When O on F's site next to a vacancy of F in CaF2 (space group Fm-3m) (charge 0, C2v symmetry) is calculated with r2SCAN, the average distance between the defect O atom and 4 neighboring Ca atoms is 2.243 Å and the total spin magnetic moment is 0 μ_B.